Simulation summary

## Ta3Mn3C (No. 227)
DFT-PBEsol results
shear modulus μ: 150 GPa
Young's modulus E: 379 GPa